HSE06 on r2SCAN+rVV10 geometries run on isolated slab with 8 metal-atom layers built from bulk ferroelectric Pca21 HfO2 in the (011) orientation, polar axis ∥ c, biaxial strain ε = +1.5%, 1 × (OH⁻ on the +P face, H⁺ on the −P face) added per 38 Å² surface cell (remark: this method missed its lab check; sensitive to the arrangement of H; the k-mesh can miss a band edge) finished: ionization energy from the bulk VBM at the positive polar surface = 8.38 eV, bulk-based ionization potential (IP) of the negative polar face = 6.63 eV
one-shot HSE06 on r2SCAN+rVV10 orbitals and geometries run on unsupported (001) nanosheet comprising 3 cationic layers of t-Hf0.5Zr0.5O2 (P42/nmc), Miller indices referred to a 3.6 × 3.6 × 5.2 Å cell, alternating Hf and Zr planes, clean surface (remark: not checked against measurements; the k-mesh can miss a band edge) finished: VBM depth below the mean vacuum level of the two faces = 8.39 eV, E_vac − E_CBM averaged over both faces = 3.01 eV, theoretical E_g (counting any surface states) = 5.38 eV
one-shot HSE06 on r2SCAN+rVV10 orbitals and geometries run on freestanding (100)-oriented antipolar Pbca ZrO2 thin film with a thickness of 7 cation layers, indices based on a 10.1 × 5.3 × 5.1 Å unit cell, bare surfaces (remark: not checked against measurements; the k-mesh can miss a band edge) finished: IP (surface with the higher vacuum level) = 8.15 eV, ionisation energy on the lower-vacuum-level side = 8.04 eV, electron affinity (EA) at the higher-vacuum-level face = 3.12 eV, electron affinity relative to the lower of the film's two vacuum levels = 3.01 eV, theoretical E_g (counting any surface states) = 5.02 eV